Calculated properties

Q: What does rev-vdW-DF2 give for a (110)-oriented film of Ni4CoFe5 (film thickness ca. 8 Å, Miller indices {310} in the underlying tetragonal lattice, Pt substitution at the outermost Fe positions)?
A: The average DOS within approximately ±0.2 eV of the Fermi level is 0.955 states/eV per atom, the degree of spin polarisation around EF is -56.93 % and the highest spin magnetic moment among all atomic sites is 2.827 μ_B.